Formula, Symmetry, Case, Functional, Result
Al2GaInP3Sb, No. 1, on the lattice of InAl2GaAs3Sb, DFT-r2SCAN, average nearest-neighbor distance 2.477 Å; mean bond length between the P site and its 4 nearest neighbours 2.517 Å
O4SiSn, No. 82, on the lattice of GeSiO4, DFT-PBE, average nearest-neighbor distance 1.690 Å; mean bond length between the Sn site and its 4 nearest neighbours 1.955 Å
potassium lanthanum zirconium oxide KLaZr2O6, No. 121, "+2.4% biaxial strain in the (001) plane, other dimensions held", DFT-r2SCAN, average nearest-neighbor distance 2.229 Å; shortest Zr–neighbor distance in the first coordination shell 2.104 Å; maximum distance from Zr to its first-shell neighbors 2.143 Å
GeZnSSe, P-6m2, on the lattice of SnZnSSe, rev-vdW-DF2, average nearest-neighbor distance 2.453 Å; mean bond length between the Ge site and its 3 nearest neighbours 2.566 Å
Ge4SiSn3, No. 156, "+1.5% biaxial strain in the (0001) plane, other dimensions held", DFT-PBE, average nearest-neighbor distance 2.609 Å; shortest Sn–neighbor distance in the first coordination shell 2.630 Å; maximum distance from Sn to its first-shell neighbors 2.726 Å
SeTeZr, -, free-standing 2D crystal, DFT-PBE, average nearest-neighbor distance 2.788 Å; out-of-plane distance between the outermost atoms 3.539 Å; unit-cell edge length a 3.815 Å; mean bond length between the Zr site and its 6 nearest neighbours 2.830 Å
HfTi2IrSi4, Pm, "+2.4% biaxial strain in the (001) plane, other dimensions held", DFT-r2SCAN, average nearest-neighbor distance 2.550 Å; shortest Hf–neighbor distance in the first coordination shell 2.684 Å; maximum distance from Hf to its first-shell neighbors 2.860 Å
scandium aluminum nitride ScAlN2, No. 141, "+1.6% biaxial strain in the (001) plane, other dimensions held", DFT-PBEsol, average nearest-neighbor distance 2.042 Å; shortest N–neighbor distance in the first coordination shell 1.995 Å; maximum distance from N to its first-shell neighbors 2.212 Å